C9H5N3S [P-1]
functional: r2SCAN+rVV10 shifted to the HSE06 gap
refractive index at 589 nm in a direction 26° from the b axis: 1.57
index of refraction at 589 nm along a principal axis tilted 12° from a: 2.13
index of refraction at 589 nm for light polarized 47° from the c-axis: 2.52

PbSnS2 [Pmc21]
functional: r2SCAN shifted to the HSE06 gap+SOC
refractive index n_a at 589 nm: 4.50
refractive index along the b axis at 589 nm: 4.22
index of refraction along c at a wavelength of 589 nm: 4.41

PdFeKF6 [P312]
functional: r2SCAN+U shifted to the HSE06 gap
refractive index perpendicular to the c axis at 589 nm: 1.56
index of refraction along c at a wavelength of 589 nm: 1.48

Pd2MnZn2O8 [C2/m]
functional: r2SCAN shifted to the HSE06 gap
index of refraction at 589 nm along a principal axis tilted 4° from a: 2.61
refractive index along the b axis at 589 nm: 2.82
principal refractive index at 589 nm (axis nearly normal to the ab plane): 2.89